Mg₄CoO₅ in P1̄, triclinic by r²SCAN+U -> ΔE to next VB (same spin) 0.01 eV